DFT results

- CaTiGeO5 [#15], Ta(Ti) center, 1 out of 4: GGA-PBEsol cell spin magnetic moment 0.944 μ_B, maximum local spin moment 0.269 μ_B
- Ti3Pt2NiSi3 [#44], Ti(Pt)^0 center, cell size N_atoms = 36: vdW-DF-C09 cell spin magnetic moment 3.962 μ_B, maximum local spin moment 1.269 μ_B
- γ-tungsten trioxide, Ge(W) center (site 2 of 2), 1 out of 8: LDA cell spin magnetic moment 2.001 μ_B, maximum local spin moment 0.510 μ_B
- Na2MnSnSe4 [#81], Cu(i)^0 center, cell size N_atoms = 32: rMS-RPBEl (remark: doubtful) cell spin magnetic moment 0.333 μ_B, maximum local spin moment 4.343 μ_B
- FeAlF6 [#163], Al(i)^0 center, cell size N_atoms = 48: GGA-PBEsol cell spin magnetic moment 27 μ_B, maximum local spin moment 3.913 μ_B
- ZrSnPtS6 [#156], Sb(S) center (site 2 of 6), 1 out of 24: HSE06+D3(BJ) (remark: doubtful) cell spin magnetic moment 1 μ_B
- ordered CdSe0.375Te0.625 [#8], Mn(Cd) center (site 5 of 5), 1 out of 16: GGA-PBEsol cell spin magnetic moment 5 μ_B, maximum local spin moment 4.178 μ_B
- Ba2SrV2O8 [R-3m], neutral O interstitial, 26-atom cell: r²SCAN cell spin magnetic moment 2 μ_B, maximum local spin moment 1.102 μ_B
- Ti4MnAu3 [#123], Zr(Ti) center (13-fold site), 12.5% Zr substitution: r2SCAN+rVV10 (remark: doubtful) cell spin magnetic moment 3.588 μ_B
- titanite-type CaGe2O5 [C2/c], V substituting for Ge (6-fold site), 1 in 8: GGA-PBEsol cell spin magnetic moment 1 μ_B, maximum local spin moment 0.796 μ_B
- 3R beta-CuCNS [R3m], Sn substituting for Cu, 1 in 8: GGA-PBEsol cell spin magnetic moment 1 μ_B
- CaAgF4 [#15], F(i)^0 center, cell size N_atoms = 24: AM05 (remark: doubtful) cell spin magnetic moment 0.006 μ_B, maximum local spin moment 0.002 μ_B
- H2Cu3O2F4 [#14], Va(O)^0 center, cell size N_atoms = 44: r²SCAN (remark: not the ground state) cell spin magnetic moment 10 μ_B, maximum local spin moment 0.743 μ_B
- potassium niobate (KNbO3) [#99], Cr(Nb) center, 16.7% Cr substitution: N12 cell spin magnetic moment 1.001 μ_B, maximum local spin moment 0.855 μ_B
- Fe3Ge [#221], Sb(Ge) center, 1 out of 8: r²SCAN (remark: doubtful) cell spin magnetic moment 62.97 μ_B
- AlBrI2 [#8], Al(i)^0 center, cell size N_atoms = 36: rVV10 cell spin magnetic moment 1 μ_B, maximum local spin moment 0.168 μ_B
- coesite (silica) [#15], Bi(Si) center (site 2 of 2), 1 out of 8: vdW-DF2 cell spin magnetic moment 1 μ_B, maximum local spin moment 0.216 μ_B
- Ba6ZrS8 [Fm-3m], P substituting for S (5-fold site), 1 in 16: r2SCAN+rVV10 cell spin magnetic moment 1 μ_B, maximum local spin moment 0.520 μ_B
- SiGe [P63mc], neutral Si vacancy (site 2 of 3), 36-atom cell: GGA-PBEsol (remark: doubtful) cell spin magnetic moment 0.219 μ_B, maximum local spin moment 0.018 μ_B
- B-niobium pentoxide [#15], Al(Nb) center, 1 out of 8: r²SCAN cell spin magnetic moment 2 μ_B, maximum local spin moment 0.787 μ_B
- barium bismuthate (BaBiO3) [#146], Se(Bi) center (site 2 of 2), 1 out of 8: LDA (remark: doubtful: a missing or small moment may come from starting with too little spin, or none) cell spin magnetic moment 0.004 μ_B, maximum local spin moment 0.000 μ_B
- CoPdNi2 [Cm], neutral Co-on-Pd antisite, 36-atom cell: r²SCAN (remark: doubtful) cell spin magnetic moment 36.16 μ_B
- NaHClBr [#8], S(Br) center, 1 out of 9: vdW-DF-cx cell spin magnetic moment 1 μ_B, maximum local spin moment 0.655 μ_B
- LiSc2BiO6 [#146], Va(Bi)^0 center, cell size N_atoms = 40: PBEsol+U cell spin magnetic moment 5.003 μ_B, maximum local spin moment 0.586 μ_B